Computed values

We ran r2SCAN and r2SCAN+rVV10 on Ag₂CdSiTe₂Se₂ [C2] (remark: signs depend on the cell's orientation) and found that its electro-optical coefficient r43 is 5.28 pm/V, its electro-optical coefficient r32 is 5.03 pm/V, its electro-optical coefficient r22 is 3.52 pm/V, its electro-optical coefficient r41 is 3.17 pm/V, its electro-optical coefficient r52 is 3.01 pm/V and its electro-optical coefficient r63 is 2.57 pm/V.